Calculations on a (301)-oriented Sc2Hf5Nb3C10 surface (C2/m, no. 12) with r2SCAN yield a work function of 3.98 eV.

With r2SCAN, we obtain for a (331)-oriented Ra2RhH6 surface (Fm-3m, no. 225) a work function of 2.04 eV.

With r2SCAN, we obtain for a (114)-oriented YNiP2 surface (I-4m2, no. 119) (no spin) a work function of 3.80 eV.

Calculations on a (11-3)-oriented Y2CdGa3Ge surface (P2_1/m, no. 11) with r2SCAN yield a work function of 4.02 eV.

Calculations on a (011)-oriented Mg2Cu surface (Fddd, no. 70) with r2SCAN yield a work function of 3.74 eV.

With r2SCAN, we obtain for a (011)-oriented Pd7B4 surface (C2/c, no. 15) a work function of 4.44 eV.

Calculations on a (013)-oriented Y2Ge5 surface (Pmmn, no. 59) with r2SCAN yield a work function of 4.18 eV.

With r2SCAN, we obtain for a (001)-oriented La2Ta2C3 surface (C2/m, no. 12) a work function of 2.25 eV.

With r2SCAN, we obtain for the (111) surface of Mg2VB5 (Cmcm) a work function of 4.08 eV.

With r2SCAN+rVV10, we obtain for a (221)-oriented Rh2InAl surface (Fm-3m, no. 225) a work function of 4.65 eV.

Calculations on a (001)-oriented NiTe3 surface (Pnnm, no. 58) (no spin) with r2SCAN+rVV10 yield a work function of 4.86 eV.

With r2SCAN, we obtain for a (011)-oriented LaNiIr surface (Imma, no. 74) (no spin) a work function of 2.94 eV.